Calculated properties

Calculations on rhombohedral Pd6In (R-3) with DFT (PBEsol) yield a volume of 15.3 Å³/atom.
With hybrid DFT (HSE06), we obtain for MoPt3S8 (C2/m) (remark: not the ground state) a largest spin moment on one atom of 1.659 μB.